DFT results

We ran DFT (r2SCAN) on Pd8Si2Te (C2/m) and found that its average partial charge on palladium by Bader partitioning is -0.27 e, its average partial charge on silicon by Bader partitioning is 0.95 e and its average partial charge on tellurium by Bader partitioning is 0.23 e.
When CoGa3Ti4 (P4/mmm) is calculated with DFT (r2SCAN), the average partial charge on titanium by Bader partitioning is 1.05 e, the average partial charge on cobalt by Bader partitioning is -1.30 e and the average partial charge on gallium by Bader partitioning is -0.97 e.
When KSrFe2I8 (P1) is calculated with r2SCAN+U+rVV10, the average partial charge on potassium by Bader partitioning is 0.85 e, the average partial charge on strontium by Bader partitioning is 1.56 e, the average partial charge on iron by Bader partitioning is 1.04 e and the average partial charge on iodine by Bader partitioning is -0.56 e.
We ran r2SCAN+U on CuMgO7P2 (C2) and found that its average partial charge on copper by Bader partitioning is 1.35 e, its average partial charge on magnesium by Bader partitioning is 1.78 e, its average partial charge on phosphorus by Bader partitioning is 3.90 e and its average partial charge on oxygen by Bader partitioning is -1.56 e.
When Ca2NiO6Os (P21/c) is calculated with r2SCAN+U, the average partial charge on calcium by Bader partitioning is 1.61 e, the average partial charge on nickel by Bader partitioning is 1.36 e, the average partial charge on osmium by Bader partitioning is 2.51 e and the average partial charge on oxygen by Bader partitioning is -1.18 e.
We ran DFT (r2SCAN) on Al3Ga2Y2 (C2/m) and found that its average partial charge on yttrium by Bader partitioning is 1.49 e, its average partial charge on gallium by Bader partitioning is -1.59 e and its average partial charge on aluminum by Bader partitioning is 0.07 e.
When AgAsSe2 (P3m1) is calculated with r2SCAN+rVV10, the average partial charge on silver by Bader partitioning is 0.35 e, the average partial charge on arsenic by Bader partitioning is 0.51 e and the average partial charge on selenium by Bader partitioning is -0.43 e.
We ran DFT (r2SCAN) on Ge16K14Zn (Pmn21) and found that its average partial charge on potassium by Bader partitioning is 0.76 e, its average partial charge on zinc by Bader partitioning is 0.09 e and its average partial charge on germanium by Bader partitioning is -0.67 e.
We ran r2SCAN+rVV10 on SeSr3Te2 (Immm) and found that its average partial charge on strontium by Bader partitioning is 1.49 e, its average partial charge on tellurium by Bader partitioning is -1.47 e and its average partial charge on selenium by Bader partitioning is -1.52 e.
When Mn2ZrTe4 (C2/m) is calculated with r2SCAN+rVV10, the average partial charge on manganese by Bader partitioning is 0.96 e, the average partial charge on zirconium by Bader partitioning is 1.73 e and the average partial charge on tellurium by Bader partitioning is -0.91 e.
We ran r2SCAN+rVV10 on ClIY (C2/m) and found that its average partial charge on yttrium by Bader partitioning is 1.56 e, its average partial charge on iodine by Bader partitioning is -0.75 e and its average partial charge on chlorine by Bader partitioning is -0.81 e.
When Ca5Ge2N6 (C2/m) is calculated with DFT (r2SCAN), the average partial charge on calcium by Bader partitioning is 1.48 e, the average partial charge on germanium by Bader partitioning is 1.81 e and the average partial charge on nitrogen by Bader partitioning is -1.84 e.
When FrCo5Se8 (C2/m) is calculated with DFT (r2SCAN), the average partial charge on francium by Bader partitioning is 0.80 e, the average partial charge on cobalt by Bader partitioning is 0.60 e and the average partial charge on selenium by Bader partitioning is -0.47 e.
When BaGa2Zn (R-3m) is calculated with DFT (r2SCAN), the average partial charge on barium by Bader partitioning is 1.18 e, the average partial charge on zinc by Bader partitioning is -0.23 e and the average partial charge on gallium by Bader partitioning is -0.48 e.
We ran r2SCAN+U on TiVO4 (Cmmm) and found that its average partial charge on titanium by Bader partitioning is 2.42 e, its average partial charge on vanadium by Bader partitioning is 2.26 e and its average partial charge on oxygen by Bader partitioning is -1.17 e.
When ferroelastic O8P2Pb3 is calculated with r2SCAN+rVV10, the average partial charge on lead by Bader partitioning is 1.51 e, the average partial charge on phosphorus by Bader partitioning is 3.85 e and the average partial charge on oxygen by Bader partitioning is -1.53 e.
When Rb4InAsCl12 (P4/mmm) is calculated with r2SCAN+rVV10, the average partial charge on rubidium by Bader partitioning is 0.88 e, the average partial charge on indium by Bader partitioning is 1.72 e, the average partial charge on arsenic by Bader partitioning is 1.82 e and the average partial charge on chlorine by Bader partitioning is -0.59 e.
When B4Rh5 (P63/mmc) is calculated with DFT (r2SCAN), the average partial charge on rhodium by Bader partitioning is -0.13 e and the average partial charge on boron by Bader partitioning is 0.16 e.
We ran DFT (r2SCAN) on Zr2TiC2 (C2/m) and found that its average partial charge on zirconium by Bader partitioning is 1.60 e, its average partial charge on titanium by Bader partitioning is 1.15 e and its average partial charge on carbon by Bader partitioning is -2.17 e.
We ran DFT (r2SCAN) on CoGeHf4 (I422) and found that its average partial charge on hafnium by Bader partitioning is 0.82 e, its average partial charge on cobalt by Bader partitioning is -1.46 e and its average partial charge on germanium by Bader partitioning is -1.83 e.
When CaSn(PO4)2 (C2/c) is calculated with DFT (r2SCAN), the average partial charge on calcium by Bader partitioning is 1.70 e, the average partial charge on tin by Bader partitioning is 2.72 e, the average partial charge on phosphorus by Bader partitioning is 3.88 e and the average partial charge on oxygen by Bader partitioning is -1.52 e.
When Gd3LaO16V4 (C222) is calculated with DFT (r2SCAN), the average partial charge on lanthanum by Bader partitioning is 2.25 e, the average partial charge on gadolinium by Bader partitioning is 2.26 e, the average partial charge on vanadium by Bader partitioning is 2.26 e and the average partial charge on oxygen by Bader partitioning is -1.13 e.
We ran DFT (r2SCAN) on GaNi6Sn (P-6m2) and found that its average partial charge on nickel by Bader partitioning is -0.16 e, its average partial charge on gallium by Bader partitioning is 0.42 e and its average partial charge on tin by Bader partitioning is 0.56 e.
When LaLi2Te4Y (P2/m) is calculated with r2SCAN+rVV10, the average partial charge on lithium by Bader partitioning is 0.91 e, the average partial charge on lanthanum by Bader partitioning is 1.72 e, the average partial charge on yttrium by Bader partitioning is 1.87 e and the average partial charge on tellurium by Bader partitioning is -1.35 e.
We ran DFT (r2SCAN) on Al3CuHf2 (P63/mmc) and found that its average partial charge on hafnium by Bader partitioning is 0.96 e, its average partial charge on copper by Bader partitioning is -1.71 e and its average partial charge on aluminum by Bader partitioning is -0.07 e.
We ran DFT (r2SCAN) on GeO3RbTl (P-1) and found that its average partial charge on rubidium by Bader partitioning is 0.86 e, its average partial charge on thallium by Bader partitioning is 0.69 e, its average partial charge on germanium by Bader partitioning is 2.36 e and its average partial charge on oxygen by Bader partitioning is -1.30 e.
When BNb4Zn (P4/mcc) is calculated with DFT (r2SCAN), the average partial charge on niobium by Bader partitioning is 0.58 e, the average partial charge on zinc by Bader partitioning is -0.85 e and the average partial charge on boron by Bader partitioning is -1.47 e.
We ran DFT (r2SCAN) on HgO6PdTe (P-31c) and found that its average partial charge on mercury by Bader partitioning is 1.28 e, its average partial charge on palladium by Bader partitioning is 1.53 e, its average partial charge on tellurium by Bader partitioning is 3.35 e and its average partial charge on oxygen by Bader partitioning is -1.03 e.
We ran DFT (r2SCAN) on CuFe3Pd12 (P4/mmm) and found that its average partial charge on iron by Bader partitioning is 0.85 e, its average partial charge on palladium by Bader partitioning is -0.24 e and its average partial charge on copper by Bader partitioning is 0.28 e.
We ran DFT (r2SCAN) on STi2 (Pnma) and found that its average partial charge on titanium by Bader partitioning is 0.86 e and its average partial charge on sulfur by Bader partitioning is -1.71 e.
We ran DFT (r2SCAN) on Pd3Pt3Ag2 (C2/m) and found that its average partial charge on palladium by Bader partitioning is 0.04 e, its average partial charge on platinum by Bader partitioning is -0.19 e and its average partial charge on silver by Bader partitioning is 0.22 e.
When BaCd4Eu (P6/mmm) is calculated with DFT (r2SCAN), the average partial charge on barium by Bader partitioning is 1.23 e, the average partial charge on europium by Bader partitioning is 1.19 e and the average partial charge on cadmium by Bader partitioning is -0.60 e.